Formula & Symmetry & System & Functional & Remark & Formation energy per atom [eV/atom] \\
\hline
AlGaInP$_3$ & #25 & - & r2SCAN+D4 & doubtful: it includes the strain energy of another functional's geometry & -0.5 \\
O$_6$SnSr$_2$Zr & #12 & - & DFT (PBEsol) & - & -2.9 \\
ordered Hf$_{0.5}$Zr$_{0.5}$B$_2$ & #47 & superlattice, 1/1 stacking & HSE06 hybrid DFT & doubtful: it includes the strain energy of another functional's geometry & -1.1 \\
AsCaMg$_2$N & #123 & - & DFT (PBEsol) & - & -0.9 \\